Simulation summary

aqueous oxidation of the Si-Si bond of SiH-Si under the dimer of a nine-atom cage cut from Si(100) and capped with H (a cluster model of silicon) by H2O2, 1 M etchant, +3 explicit H2O, multi-step oxidation
functional: LC-ωPBE-D3(BJ)/SMD//B3LYP-D4
remark: this method missed its lab check
G(reactant complex) − G(separated reactants) at 25 °C: 27.6 kJ/mol
G_rel (intermediate, scissile bond intact, 25 °C, zero at separated reactants): 104.9 kJ/mol
Gibbs free energy of TS2 (Si–O bond formation, Si–Si and O–O bond cleavage, 2 H transfers) relative to the separated reactants at 25 °C: 156.1 kJ/mol
Gibbs energy ΔG of the post-reactive complex relative to the reactants at infinite separation (25 °C): -442.6 kJ/mol